| Crystal | Functional | Remark | Enthalpy of bond dissociation at 298 K [kJ/mol] |
|---|---|---|---|
| the gas-phase reaction SnCl(NMe2)3 → SnCl(NMe2)2 + NMe2 | CCSD(T)//PBE0-D3(BJ) | not checked against measurements; the program warned about an electronic state | 240.3 |